[rev-vdW-DF2//r2SCAN+rVV10] a-HfO2 slab with 6.7 surface OH per nm², HfCl4 adsorbed on a full inhibitor layer of phenylphosphonic acid (bound by PhPO3H2 + OH* → PC6H5O3* + H* + H2O; 3.3 per nm²), supercell area of 1.19 nm² (remark: not checked against measurements; includes a rearrangement of the surface; it binds more strongly between the inhibitors; one patch of a glass that a learned potential made): molecular adsorption energy (negative if bound) = -0.84 eV
[ωB97M-V//r2SCAN+rVV10] methylated amorphous SiO2 (a model of SiOCH), with 2.8 Si-CH3 and 1.4 OH per nm², carrying the product of O-H* + Mo(NMe2)4 → O-Mo(NMe2)3* + HNMe2, H2 adsorbed, supercell area of 1.45 nm² (remark: not checked against measurements; a bond of the adsorbed molecule is much longer than in the gas; one patch of a glass that a learned potential made; the slab may have a lower form): molecular adsorption energy (negative if bound) = 0.02 eV
[rev-vdW-DF2//r2SCAN+rVV10] 0.50 ML O/W(110) in the (2×1) phase (3-fold hollow sites), MoO2Cl2 adsorbed on a full inhibitor layer of aniline (bound by aniline → C6H6N* + ½ H2; 3.5 per nm²), less one molecule per cell,, supercell area of 1.70 nm² (remark: not checked against measurements): molecular adsorption energy (negative if bound) = -2.13 eV
[rev-vdW-DF2//r2SCAN+rVV10] pristine (100) surface of TiN, bis(ethylcyclopentadienyl)ruthenium adsorbed on a full inhibitor layer of CF3C2H4SH (bound by CF3C2H4SH → C3H4SF3* + ½ H2; 5.6 per nm²), supercell area of 1.78 nm² (remark: not checked against measurements): molecular adsorption energy (negative if bound) = -0.63 eV
[r2SCAN+rVV10] bare Cu(111), (cyclopentadienyl)tris(dimethylamido)hafnium adsorbed on a full inhibitor layer of (dimethylamino)dimethyl(octyl)silane (bound by SiMe2(nOct)(NMe2) → SiC12H28N* + ½ H2; 1.3 per nm²), 1.48 nm² cell (remark: not checked against measurements): molecular adsorption energy (negative if bound) = -0.77 eV
[optB88-vdW//r2SCAN+rVV10] Ru(0001) (clean surface), tricarbonyl(trimethylenemethane)ruthenium adsorbed on a full inhibitor layer of 1-octanethiol (bound by OctSH → C8H17S* + ½ H2; 5.7 per nm²), less one molecule per cell,, supercell area of 1.57 nm² (remark: not checked against measurements; the reference layer relaxed to a lower form): molecular adsorption energy (negative if bound) = -0.47 eV